Al:CdSe in the wurtzite (P6₃mc) phase at [Al] = 1.1×10²¹ cm⁻³ (6.25% of the Cd sites), without spin-orbit coupling, r2SCAN+rVV10 cell size and shape kept as before doping, periodically spaced neutral dopants
functional: HSE06 on r2SCAN geometries
remark: this method missed its lab check
optical effective mass along c (undoped host with as many electrons in rigid bands): 0.422 m_e
optical effective mass perpendicular to c (undoped host with as many electrons in rigid bands): 0.454 m_e

V-doped 2H-MoTe₂ (P63/mmc) with 3.12% of Mo sites substituted (4.1×10²⁰ cm⁻³), layered bulk, neutral dopants in a periodic supercell, undoped r2SCAN+rVV10 lattice parameters, without SOC
functional: TASK on r2SCAN+rVV10 geometries
remark: the same calculation in HSE06 missed its lab check
optical effective mass along c (undoped host with as many holes in rigid bands): 1.79 m_e
optical effective mass perpendicular to c (undoped host with as many holes in rigid bands): 0.926 m_e

α-Ga₂O₃ (R-3c) containing 1.3×10²¹ cm⁻³ substitutional Sn on Ga sites (3.12% site fraction), periodic charge-neutral doping, pristine r2SCAN lattice constants, SOC not included
functional: LAK on r2SCAN geometries
remark: the same calculation in HSE06 missed its lab check
optical effective mass along c (undoped host with as many electrons in rigid bands): 0.455 m_e
optical effective mass perpendicular to c (undoped host with as many electrons in rigid bands): 0.430 m_e

α-Ga₂O₃ (R-3c) containing 2.6×10²¹ cm⁻³ substitutional F on O sites (4.17% site fraction), periodic charge-neutral doping, pristine r2SCAN lattice constants, SOC not included
functional: r2SCAN
remark: the same calculation in HSE06 missed its lab check
optical effective mass along c (undoped host with as many electrons in rigid bands): 0.563 m_e
optical effective mass perpendicular to c (undoped host with as many electrons in rigid bands): 0.526 m_e

GaAlAs₂ (space group P-4m2) in which Cd replaces 3.12% of the Al atoms (3.4×10²⁰ cm⁻³), ordered-alloy model without spin-orbit coupling, periodic arrangement of neutral dopant atoms, undoped bulk r2SCAN cell dimensions
functional: TASK on r2SCAN geometries
remark: the same calculation in HSE06 missed its lab check
optical effective mass along c (undoped host with as many holes in rigid bands): 0.460 m_e
optical effective mass perpendicular to c (undoped host with as many holes in rigid bands): 0.466 m_e

InGaZnO4 (R3m) with P on 11.1% of the Ga sites (1.4×10²¹ cm⁻³), crystal with Ga and Zn in separate layers, periodic array of neutral dopants, at the undoped r2SCAN lattice, site symmetry m, no spin-orbit coupling
functional: TASK on r2SCAN geometries
remark: the same calculation in HSE06 missed its lab check; another form is close in energy, and other methods may prefer it
optical effective mass along c (undoped host with as many electrons in rigid bands): 1.08 m_e
optical effective mass perpendicular to c (undoped host with as many electrons in rigid bands): 0.531 m_e

Si₃Ge (space group P-4m2) in which Te replaces 0.521% of the Si atoms (1.9×10²⁰ cm⁻³), ordered alloy, neutral dopant supercell, mm2 site bonded to 2 Si and 2 Ge, cell not relaxed after doping (undoped r2SCAN lattice), no spin-orbit
functional: LAK on r2SCAN geometries
remark: the same calculation in HSE06 missed its lab check; another form is close in energy, and other methods may prefer it
optical effective mass along c (undoped host with as many electrons in rigid bands): 0.315 m_e
optical effective mass perpendicular to c (undoped host with as many electrons in rigid bands): 0.557 m_e

Zn2SnO4 (P4122) with W on 6.25% of the Zn sites (1.5×10²¹ cm⁻³), periodic array of neutral dopants, site beside 6 O, at the undoped r2SCAN lattice, site symmetry 2, no spin-orbit coupling
functional: r2SCAN
remark: the same calculation in HSE06 missed its lab check
optical effective mass along c (undoped host with as many electrons in rigid bands): 0.465 m_e
optical effective mass perpendicular to c (undoped host with as many electrons in rigid bands): 0.474 m_e

hexagonal WS₂ (2H, P63/mmc) with 6.25% Cl occupancy of the S site (2.3×10²¹ Cl atoms/cm³), bulk, supercell with neutral dopants, fixed undoped r2SCAN+rVV10 lattice, Wyckoff site symmetry 3m, spin-orbit coupling omitted
functional: r2SCAN on r2SCAN+rVV10 geometries
remark: the same calculation in HSE06 missed its lab check; another form is close in energy, and other methods may prefer it
optical effective mass along c (undoped host with as many electrons in rigid bands): 0.756 m_e
optical effective mass perpendicular to c (undoped host with as many electrons in rigid bands): 0.600 m_e

InAlP2 (P-4m2) with Mg on 6.25% of the Al sites (6.8×10²⁰ cm⁻³), ordered alloy, periodic array of neutral dopants, at the undoped r2SCAN lattice, no spin-orbit coupling
functional: HSE06 on r2SCAN geometries
remark: this method missed its lab check
optical effective mass along c (undoped host with as many holes in rigid bands): 0.710 m_e
optical effective mass perpendicular to c (undoped host with as many holes in rigid bands): 0.606 m_e

α-Ga₂O₃ (R-3c) containing 2.6×10²¹ cm⁻³ substitutional Ge on Ga sites (6.25% site fraction), periodic charge-neutral doping, pristine r2SCAN lattice constants, SOC not included
functional: HSE06 on r2SCAN geometries
remark: this method missed its lab check
optical effective mass along c (undoped host with as many electrons in rigid bands): 0.538 m_e
optical effective mass perpendicular to c (undoped host with as many electrons in rigid bands): 0.501 m_e

GaAlAs₂ (space group P-4m2) in which Si replaces 6.25% of the Ga atoms (6.8×10²⁰ cm⁻³), ordered-alloy model without spin-orbit coupling, periodic arrangement of neutral dopant atoms, undoped bulk r2SCAN cell dimensions
functional: LAK on r2SCAN geometries
remark: the same calculation in HSE06 missed its lab check
optical effective mass along c (undoped host with as many electrons in rigid bands): 0.395 m_e
optical effective mass perpendicular to c (undoped host with as many electrons in rigid bands): 0.337 m_e

GaAlAs₂ (space group P-4m2) in which Se replaces 3.12% of the As atoms (6.8×10²⁰ cm⁻³), ordered-alloy model without spin-orbit coupling, periodic arrangement of neutral dopant atoms, undoped bulk r2SCAN cell dimensions
functional: TASK on r2SCAN geometries
remark: the same calculation in HSE06 missed its lab check
optical effective mass along c (undoped host with as many electrons in rigid bands): 0.379 m_e
optical effective mass perpendicular to c (undoped host with as many electrons in rigid bands): 0.320 m_e

wurtzite-phase CdS (P6_3mc) with an Ga concentration of 5.5×10²⁰ cm⁻³ (2.78% of the Cd sites), without spin-orbit coupling, r2SCAN+rVV10 cell size and shape kept as before doping, periodically spaced neutral dopants
functional: LAK on r2SCAN geometries
remark: the same calculation in HSE06 missed its lab check
optical effective mass along c (undoped host with as many electrons in rigid bands): 0.364 m_e
optical effective mass perpendicular to c (undoped host with as many electrons in rigid bands): 0.393 m_e

InAlP₂ (space group P-4m2) in which Cd replaces 6.25% of the In atoms (6.8×10²⁰ cm⁻³), ordered-alloy model without spin-orbit coupling, periodic arrangement of neutral dopant atoms, undoped bulk r2SCAN cell dimensions
functional: TASK on r2SCAN geometries
remark: the same calculation in HSE06 missed its lab check
optical effective mass along c (undoped host with as many holes in rigid bands): 0.723 m_e
optical effective mass perpendicular to c (undoped host with as many holes in rigid bands): 0.613 m_e

GaAlAs₂ (space group P-4m2) in which Si replaces 3.12% of the Ga atoms (3.4×10²⁰ cm⁻³), ordered-alloy model without spin-orbit coupling, periodic arrangement of neutral dopant atoms, undoped bulk r2SCAN cell dimensions
functional: TASK on r2SCAN geometries
remark: the same calculation in HSE06 missed its lab check
optical effective mass along c (undoped host with as many electrons in rigid bands): 0.320 m_e
optical effective mass perpendicular to c (undoped host with as many electrons in rigid bands): 0.265 m_e